Simulation summary

baddeleyite (ZrO₂), interstitial N (Nᵢ), charge 0, spin 1/2, about C1 symmetry, nucleus: Zr with 7 O at 2.05 to 2.35 Å and 1 N at 2.74 Å, 2.74 Å from the atom with the most spin | DFT-HSE06 (remark: this charge is never the stable one; the isotropic part is numerically unsure by about 3 MHz; the isotropic part lacks core polarization) | isotropic ⁹¹Zr hyperfine coupling a: 6.69 MHz